Relaxed structures from a DFT study of interstitial Zn at the P core of the Lomer edge dislocation in GaP (F-43m)

They can include metastable forms and reference structures, such as a clean host or a free molecule. Learned potentials proposed many of the starting structures, and made any amorphous part.

The defect in the dipole's cell (Ga280P280Zn), relaxed in r2SCAN:
561
Lattice="19.1433 -19.3605 -1.9294 19.1434 19.3605 1.9258 0 0 15.4207" pbc="T T T"
Ga 19.181 -17.301 0.003
P 17.378 -15.866 0.003
P 21.193 -15.92 0.001
Ga 19.66 -11.772 0
Ga 23.496 -11.805 0
Ga 15.909 -11.676 0
Ga 12.147 -11.514 -0.001
P 25.494 -10.457 0.001
P 21.596 -10.389 -0.001
P 10.21 -10.261 0
P 14.078 -10.267 0
P 17.821 -10.342 0
Ga 8.299 -6.42 0.001
Ga 12.12 -6.42 0
Ga 15.869 -6.316 0
Ga 19.589 -6.226 0
Ga 23.455 -6.203 -0.005
Ga 31.347 -6.174 0.048
Ga 27.395 -6.131 0.001
P 10.209 -5.164 0.001
P 6.465 -5.029 0.001
P 13.954 -5.029 0.001
P 17.652 -4.844 -0.001
P 21.462 -4.829 -0.004
P 25.358 -4.762 -0.017
P 33.371 -4.789 0.005
Ga 8.997 -1.193 0.001
Ga 11.417 -1.194 0.002
Ga 5.334 -0.793 0.003
Ga 15.078 -0.793 0.001
Ga 1.487 -0.716 0.004
Ga 18.924 -0.713 0.001
Ga 22.796 -0.664 0
Ga 35.899 -0.669 0.005
Ga 31.976 -0.573 0.016
Ga 26.694 -0.528 -0.007
P 29.395 -4.736 0.07
P 18.796 -18.65 1.928
Ga 21.402 -14.553 1.928
Ga 17.591 -14.506 1.929
P 23.41 -13.202 1.928
P 19.549 -13.139 1.928
P 15.837 -13.002 1.927
Ga 10.21 -8.97 1.928
Ga 14.068 -8.974 1.928
Ga 17.823 -9.001 1.928
Ga 21.601 -8.997 1.926
Ga 25.485 -9.026 1.931
P 8.277 -7.709 1.929
P 12.143 -7.709 1.928
P 15.946 -7.631 1.928
P 19.688 -7.594 1.927
P 23.531 -7.611 1.924
P 27.415 -7.568 1.931
Ga 10.208 -3.885 1.928
Ga 6.581 -3.72 1.929
Ga 13.836 -3.721 1.928
Ga 17.46 -3.486 1.926
Ga 21.279 -3.453 1.924
Ga 25.222 -3.37 1.914
Ga 33.496 -3.383 1.926
Ga 29.368 -3.239 1.924
P 8.453 -2.431 1.929
P 11.963 -2.432 1.929
P 4.924 -2.131 1.929
P 15.492 -2.13 1.927
P 19.277 -2.065 1.926
P 23.136 -2.032 1.921
P 35.572 -2.037 1.927
P 27.143 -1.92 1.897
P 31.569 -1.935 1.927
Ga 7.863 1.83 1.93
Ga 12.55 1.83 1.929
Ga 3.894 2.012 1.931
Ga 16.519 2.012 1.929
Ga 20.375 2.062 1.929
Ga 24.144 2.139 1.938
Ga 34.544 2.123 1.932
Ga 27.7 2.568 1.923
Ga 31.001 2.56 1.919
P 10.206 2.984 1.93
P 5.995 3.33 1.93
P 14.418 3.329 1.93
P 18.363 3.441 1.929
P 22.171 3.506 1.932
P 25.755 3.766 1.927
P 32.945 3.761 1.925
P 29.353 4.111 1.924
Ga 8.27 7.415 1.931
Ga 12.147 7.413 1.932
Ga 16.067 7.55 1.931
Ga 19.899 7.592 1.93
Ga 23.652 7.687 1.927
Ga 27.415 7.848 1.926
P 10.21 8.88 1.933
P 14.072 8.895 1.934
P 17.965 8.97 1.931
P 21.74 9.02 1.928
P 25.484 9.094 1.927
Ga 23.694 13.044 1.927
Ga 16.127 13.14 1.934
Ga 19.979 13.132 1.929
P 18.107 14.527 1.929
P 21.911 14.516 1.928
P 25.353 -4.767 3.848
Ga 26.777 -0.584 3.838
P 24.647 0.788 3.849
Ga 19.177 -17.303 3.855
P 17.373 -15.869 3.854
P 21.19 -15.922 3.855
Ga 19.661 -11.771 3.854
Ga 23.494 -11.806 3.856
Ga 15.909 -11.676 3.854
Ga 12.147 -11.514 3.855
P 25.491 -10.458 3.857
P 21.596 -10.388 3.853
P 10.21 -10.26 3.855
P 14.078 -10.267 3.855
P 17.82 -10.342 3.855
Ga 8.298 -6.419 3.856
Ga 12.12 -6.419 3.855
Ga 15.871 -6.315 3.855
Ga 19.591 -6.224 3.854
Ga 23.45 -6.207 3.851
Ga 27.378 -6.125 3.855
Ga 31.327 -6.129 3.862
P 10.209 -5.164 3.856
P 6.463 -5.028 3.856
P 13.955 -5.028 3.856
P 17.655 -4.843 3.854
P 21.466 -4.828 3.852
P 33.354 -4.777 3.857
P 29.351 -4.653 3.866
Ga 8.998 -1.193 3.856
Ga 11.418 -1.193 3.856
Ga 5.33 -0.794 3.857
Ga 15.085 -0.794 3.855
Ga 1.477 -0.717 3.857
Ga 18.939 -0.716 3.854
Ga 22.824 -0.67 3.85
Ga 35.881 -0.673 3.854
Ga 31.929 -0.582 3.853
P 7.429 0.513 3.857
P 12.986 0.513 3.856
P 3.526 0.664 3.857
P 16.889 0.665 3.855
P 20.763 0.712 3.853
P 34.055 0.783 3.853
P 28.23 1.285 3.85
P 30.472 1.284 3.85
Ga 10.206 4.45 3.858
Ga 6.154 4.713 3.858
Ga 14.26 4.712 3.858
Ga 18.157 4.806 3.856
Ga 21.964 4.862 3.857
Ga 25.661 5.089 3.852
Ga 33.043 5.084 3.852
Ga 29.354 5.358 3.852
P 8.248 5.969 3.858
P 12.166 5.967 3.859
P 16.15 6.154 3.858
P 20.007 6.224 3.857
P 23.722 6.362 3.854
P 27.422 6.565 3.853
P 31.285 6.564 3.853
Ga 10.208 10.322 3.863
Ga 14.09 10.313 3.871
Ga 17.966 10.358 3.858
Ga 21.741 10.359 3.855
Ga 25.495 10.388 3.854
P 16.037 11.738 3.861
P 23.617 11.73 3.855
P 12.165 11.76 3.888
P 19.876 11.764 3.857
Ga 18.286 15.903 3.856
Ga 22.101 15.873 3.856
P 20.284 17.293 3.856
P 18.799 -18.649 5.782
Ga 21.401 -14.554 5.782
Ga 17.591 -14.506 5.779
P 23.409 -13.203 5.782
P 19.549 -13.14 5.781
P 15.838 -13.001 5.782
Ga 10.209 -8.97 5.783
Ga 14.068 -8.973 5.782
Ga 17.823 -9.001 5.782
Ga 21.599 -8.998 5.781
Ga 25.484 -9.025 5.783
Ga 29.35 -9.034 5.786
P 8.276 -7.709 5.783
P 12.142 -7.709 5.783
P 15.946 -7.63 5.782
P 19.688 -7.594 5.781
P 23.53 -7.611 5.78
P 27.416 -7.561 5.785
Ga 10.208 -3.884 5.783
Ga 6.58 -3.72 5.783
Ga 13.837 -3.72 5.783
Ga 17.461 -3.486 5.782
Ga 21.28 -3.453 5.78
Ga 25.219 -3.373 5.779
Ga 33.488 -3.379 5.783
Ga 29.351 -3.223 5.786
P 8.453 -2.431 5.783
P 11.963 -2.432 5.784
P 4.922 -2.131 5.785
P 15.493 -2.131 5.783
P 19.279 -2.066 5.782
P 23.138 -2.032 5.78
P 35.566 -2.036 5.782
P 27.145 -1.925 5.782
P 31.559 -1.932 5.782
Ga 7.862 1.829 5.784
Ga 12.551 1.829 5.783
Ga 3.891 2.011 5.785
Ga 16.523 2.011 5.782
Ga 20.381 2.059 5.779
Ga 24.162 2.123 5.771
Ga 34.537 2.118 5.778
Ga 27.7 2.566 5.777
Ga 31.002 2.563 5.779
P 10.206 2.982 5.784
P 5.993 3.329 5.784
P 14.42 3.327 5.784
P 18.368 3.438 5.782
P 22.182 3.497 5.778
P 25.757 3.765 5.778
P 32.945 3.762 5.78
P 29.352 4.11 5.78
Ga 8.268 7.414 5.787
Ga 12.145 7.411 5.787
Ga 16.069 7.546 5.788
Ga 19.898 7.593 5.78
Ga 23.653 7.688 5.78
Ga 27.416 7.848 5.78
P 10.207 8.878 5.789
P 14.073 8.888 5.794
P 17.964 8.97 5.784
P 21.74 9.02 5.782
P 25.485 9.094 5.781
Ga 23.691 13.046 5.782
Ga 16.115 13.146 5.785
Ga 19.972 13.134 5.783
P 18.096 14.529 5.784
P 21.906 14.516 5.783
Ga 19.182 -17.301 7.708
P 17.38 -15.864 7.707
P 21.193 -15.92 7.71
Ga 19.659 -11.773 7.709
Ga 23.494 -11.807 7.709
Ga 15.909 -11.676 7.71
Ga 12.147 -11.514 7.71
P 25.492 -10.458 7.71
P 21.594 -10.39 7.708
P 10.209 -10.261 7.71
P 14.077 -10.267 7.71
P 17.82 -10.342 7.709
Ga 8.298 -6.419 7.711
Ga 12.12 -6.419 7.71
Ga 15.87 -6.315 7.71
Ga 19.588 -6.225 7.709
Ga 23.446 -6.209 7.709
Ga 27.373 -6.128 7.716
Ga 31.334 -6.135 7.712
P 10.208 -5.164 7.711
P 6.463 -5.029 7.711
P 13.954 -5.029 7.71
P 17.653 -4.844 7.709
P 21.462 -4.829 7.709
P 25.348 -4.767 7.71
P 33.36 -4.78 7.71
P 29.353 -4.662 7.705
Ga 8.997 -1.193 7.711
Ga 11.417 -1.193 7.711
Ga 5.33 -0.794 7.712
Ga 15.082 -0.794 7.71
Ga 1.479 -0.717 7.712
Ga 18.933 -0.716 7.709
Ga 22.813 -0.668 7.706
Ga 35.886 -0.672 7.707
Ga 26.756 -0.569 7.709
Ga 31.945 -0.576 7.701
P 7.429 0.513 7.712
P 12.984 0.514 7.711
P 3.526 0.664 7.712
P 16.885 0.665 7.71
P 20.756 0.715 7.707
P 24.63 0.798 7.702
P 34.063 0.788 7.707
P 28.228 1.285 7.706
P 30.472 1.281 7.708
Ga 10.205 4.448 7.712
Ga 6.153 4.712 7.712
Ga 14.258 4.71 7.711
Ga 18.156 4.804 7.708
Ga 21.957 4.869 7.694
Ga 25.66 5.091 7.703
Ga 33.044 5.086 7.707
Ga 29.352 5.357 7.707
P 8.247 5.967 7.713
P 12.164 5.965 7.713
P 16.151 6.15 7.712
P 20.003 6.228 7.705
P 23.721 6.362 7.706
P 27.421 6.566 7.707
P 31.284 6.563 7.709
Ga 14.079 10.329 7.714
Ga 17.963 10.358 7.711
Ga 21.738 10.36 7.709
Ga 25.494 10.388 7.709
P 16.033 11.742 7.712
P 23.615 11.73 7.709
P 12.145 11.792 7.715
P 19.872 11.765 7.71
Ga 18.281 15.904 7.711
Ga 22.099 15.873 7.71
P 20.28 17.293 7.711
P 18.81 -18.646 9.638
Ga 21.402 -14.553 9.638
Ga 17.591 -14.506 9.637
P 23.409 -13.202 9.638
P 19.549 -13.14 9.637
P 15.837 -13.001 9.638
Ga 10.209 -8.97 9.638
Ga 14.068 -8.974 9.637
Ga 17.822 -9.002 9.637
Ga 21.597 -9.001 9.636
Ga 25.484 -9.027 9.637
P 8.276 -7.71 9.638
P 12.142 -7.71 9.638
P 15.946 -7.631 9.637
P 19.687 -7.595 9.636
P 23.528 -7.616 9.635
P 27.417 -7.567 9.641
Ga 10.207 -3.885 9.639
Ga 6.581 -3.721 9.638
Ga 13.834 -3.721 9.638
Ga 17.453 -3.488 9.637
Ga 21.262 -3.457 9.638
Ga 25.187 -3.373 9.642
Ga 33.524 -3.388 9.638
Ga 29.435 -3.264 9.649
P 8.453 -2.431 9.638
P 11.962 -2.432 9.639
P 4.926 -2.131 9.64
P 15.487 -2.13 9.638
P 19.266 -2.064 9.638
P 23.111 -2.028 9.638
P 35.585 -2.034 9.638
P 31.611 -1.932 9.63
Ga 7.862 1.83 9.639
Ga 12.546 1.83 9.638
Ga 3.894 2.011 9.639
Ga 16.513 2.013 9.636
Ga 20.363 2.064 9.63
Ga 34.547 2.127 9.629
Ga 24.114 2.173 9.587
Ga 27.694 2.567 9.63
Ga 31.002 2.566 9.632
P 10.204 2.983 9.64
P 5.994 3.329 9.64
P 14.414 3.329 9.639
P 18.356 3.442 9.637
P 22.149 3.522 9.623
P 25.752 3.769 9.631
P 32.946 3.763 9.635
P 29.348 4.109 9.638
Ga 8.268 7.414 9.639
Ga 12.145 7.411 9.639
Ga 16.068 7.547 9.636
Ga 19.899 7.59 9.635
Ga 23.651 7.687 9.634
Ga 27.414 7.847 9.636
P 10.207 8.879 9.64
P 14.072 8.891 9.635
P 17.965 8.969 9.637
P 21.74 9.019 9.636
P 25.483 9.094 9.636
Ga 23.691 13.045 9.637
Ga 16.119 13.143 9.639
Ga 19.973 13.134 9.638
P 18.098 14.528 9.639
P 21.907 14.516 9.638
P 27.078 -1.896 9.66
Ga 31.362 -6.174 11.547
Ga 26.464 -0.459 11.54
P 24.484 0.884 11.54
Ga 19.182 -17.3 11.567
P 17.379 -15.864 11.567
P 21.194 -15.92 11.566
Ga 19.66 -11.773 11.565
Ga 23.495 -11.806 11.565
Ga 15.909 -11.676 11.566
Ga 12.147 -11.514 11.565
P 25.493 -10.457 11.566
P 21.595 -10.389 11.565
P 10.209 -10.262 11.565
P 14.078 -10.267 11.565
P 17.821 -10.342 11.565
Ga 8.299 -6.42 11.566
Ga 12.12 -6.42 11.565
Ga 15.869 -6.316 11.565
Ga 19.587 -6.227 11.564
Ga 23.448 -6.212 11.563
Ga 27.394 -6.132 11.572
P 10.209 -5.164 11.566
P 6.465 -5.029 11.566
P 13.954 -5.029 11.566
P 17.651 -4.844 11.565
P 21.459 -4.83 11.565
P 25.349 -4.774 11.564
P 33.379 -4.784 11.568
P 29.402 -4.723 11.557
Ga 8.996 -1.194 11.566
Ga 11.415 -1.194 11.566
Ga 5.335 -0.793 11.567
Ga 15.071 -0.793 11.565
Ga 1.489 -0.716 11.567
Ga 18.906 -0.714 11.564
Ga 22.744 -0.672 11.561
Ga 35.906 -0.669 11.562
Ga 32.001 -0.57 11.561
P 7.431 0.514 11.567
P 12.977 0.515 11.567
P 3.532 0.666 11.567
P 16.869 0.669 11.565
P 20.719 0.724 11.563
P 34.09 0.802 11.561
P 28.206 1.277 11.563
P 30.477 1.283 11.564
Ga 10.205 4.45 11.567
Ga 6.154 4.713 11.567
Ga 14.257 4.712 11.566
Ga 18.152 4.808 11.565
Ga 21.958 4.869 11.562
Ga 25.655 5.089 11.562
Ga 33.044 5.085 11.564
Ga 29.351 5.36 11.564
P 8.248 5.969 11.568
P 12.164 5.968 11.568
P 16.146 6.156 11.567
P 20.002 6.227 11.564
P 23.719 6.364 11.563
P 27.418 6.564 11.563
P 31.284 6.564 11.563
Ga 10.209 10.321 11.568
Ga 14.09 10.316 11.561
Ga 17.968 10.356 11.565
Ga 21.741 10.358 11.564
Ga 25.494 10.387 11.564
P 16.039 11.738 11.565
P 23.616 11.729 11.564
P 12.163 11.768 11.553
P 19.876 11.763 11.565
Ga 18.295 15.902 11.567
Ga 22.105 15.872 11.566
P 20.289 17.294 11.566
Ga 29.035 -1.604 11.968
P 18.807 -18.647 13.496
Ga 21.403 -14.553 13.494
Ga 17.592 -14.506 13.495
P 23.41 -13.202 13.493
P 19.549 -13.139 13.494
P 15.838 -13.001 13.493
Ga 10.21 -8.97 13.493
Ga 14.068 -8.974 13.493
Ga 17.823 -9.002 13.493
Ga 21.6 -8.999 13.492
Ga 25.487 -9.025 13.494
P 8.276 -7.71 13.494
P 12.142 -7.71 13.493
P 15.946 -7.631 13.493
P 19.688 -7.595 13.492
P 23.531 -7.614 13.492
P 27.423 -7.57 13.496
Ga 10.207 -3.886 13.494
Ga 6.585 -3.722 13.494
Ga 13.83 -3.722 13.494
Ga 17.442 -3.488 13.493
Ga 21.237 -3.454 13.491
Ga 25.135 -3.36 13.474
Ga 33.599 -3.389 13.5
P 8.454 -2.431 13.494
P 11.96 -2.431 13.494
P 4.932 -2.13 13.495
P 15.481 -2.129 13.493
P 19.249 -2.062 13.492
P 23.072 -2.025 13.487
P 35.63 -2.032 13.493
P 31.722 -1.925 13.51
P 26.909 -1.795 13.451
Ga 7.863 1.831 13.495
Ga 12.546 1.831 13.495
Ga 3.895 2.012 13.496
Ga 16.512 2.014 13.495
Ga 20.362 2.065 13.497
Ga 34.547 2.128 13.497
Ga 24.12 2.166 13.52
Ga 27.696 2.567 13.494
Ga 30.999 2.565 13.497
P 10.205 2.985 13.495
P 5.995 3.33 13.495
P 14.413 3.33 13.495
P 18.355 3.444 13.494
P 22.152 3.518 13.497
P 25.752 3.768 13.491
P 32.944 3.762 13.492
P 29.348 4.112 13.49
Ga 8.27 7.415 13.496
Ga 12.147 7.413 13.495
Ga 16.066 7.55 13.495
Ga 19.899 7.591 13.494
Ga 23.651 7.687 13.492
Ga 27.414 7.847 13.491
P 10.21 8.88 13.497
P 14.071 8.896 13.496
P 17.965 8.97 13.494
P 21.74 9.02 13.492
P 25.483 9.094 13.492
Ga 23.695 13.044 13.492
Ga 16.13 13.139 13.493
Ga 19.98 13.131 13.493
P 18.109 14.527 13.494
P 21.912 14.515 13.493
Zn 29.94 -3.595 13.568
P 7.431 0.514 15.423
P 12.981 0.515 15.422
P 3.531 0.666 15.424
P 16.879 0.668 15.421
P 20.744 0.718 15.421
P 24.595 0.823 15.434
P 34.078 0.794 15.426
P 28.224 1.285 15.417
P 30.472 1.269 15.414
Ga 10.206 4.451 15.424
Ga 6.155 4.714 15.423
Ga 14.258 4.713 15.423
Ga 18.153 4.808 15.423
Ga 21.957 4.868 15.428
Ga 25.658 5.09 15.421
Ga 33.044 5.086 15.42
Ga 29.351 5.359 15.419
P 8.248 5.97 15.424
P 12.165 5.969 15.424
P 16.147 6.156 15.423
P 20.002 6.228 15.424
P 23.72 6.363 15.42
P 27.419 6.566 15.419
P 31.284 6.564 15.418
Ga 10.216 10.324 15.425
Ga 14.084 10.325 15.427
Ga 17.967 10.357 15.423
Ga 21.741 10.358 15.421
Ga 25.494 10.387 15.42
P 16.038 11.74 15.424
P 23.617 11.73 15.42
P 12.158 11.784 15.434
P 19.876 11.764 15.422
Ga 18.324 15.899 15.422
Ga 22.116 15.872 15.421
P 20.305 17.295 15.421
